First-principles data

According to diode avalanche simulation with ionisation coefficients from HSE06-matched PBE bands and PBE phonons, 1.55 µm of AlGaAs2, doped to 1e15 cm⁻³ has a reverse breakdown voltage VBR of 56.9 V.

According to r2SCAN+rVV10, the 2H-SiC(21-30) surface (space group P63mc) has a γ_surf of 3.07 J m⁻². Experimentally, SiC (phase not stated) has a mean surface energy of 2.8 J/m² (ceramic).